Calculated properties

According to r2SCAN meta-GGA, Ca2ZnGe2OS6 (space group P-421m) has a formation energy of -1.4 eV/atom. At the r2SCAN+rVV10 level, AcI2 (space group P-3m1) (remark: the magnetic order is undecided) shows a magnetic moment of 0.1 μB/atom. At the r2SCAN meta-GGA level, a (0001)-oriented NbAu2 surface (space group P6/mmm, No. 191) shows a surface energy of 1.6 J/m2. At the HSE (25% exact exchange, 33% in cubic BN) defect energies in mass action level, BAs:Be (N_Be = 10^19.51 cm⁻³, T_growth = 800 °C, anion share = 1) shows a log10 of the holes per cm³ of 19.51 and a supersaturation of 0.363 eV. According to r2SCAN meta-GGA, AcPdSi3 (space group I4mm, No. 107) has a formation energy of -0.7 eV/atom. According to r2SCAN meta-GGA, LaRhP (space group I4_1md, No. 109) has a formation energy of -1.4 eV/atom. At the r2SCAN meta-GGA level, a (11-21)-oriented La3Mg3Ni2Al surface (space group P-62m, No. 189) (spin polarization neglected) shows a surface energy of 0.9 J/m2. According to r2SCAN meta-GGA, Al2H3F3 (space group R32) has a volume of 10 Å³/atom.